## rhombohedral Al12Ca2Cu5 (R-3m)
DFT (r2SCAN) results
zz component of the Ca electric-field-gradient tensor in its principal axis system: 0.10 ×10²¹ V/m²
quadrupole asymmetry parameter for calcium: 0.00
modulus of the calcium nuclear quadrupole coupling e²Qq/h: 0.098 MHz
highest Ca NQR frequency: 0.021 MHz

## tetragonal In6La2RhSn2 (P4/mmm)
DFT (r2SCAN) results
spectral extent of optical hyperbolicity: 0.00 eV
⟨ε_2^inter⟩ (800–2500 nm): 46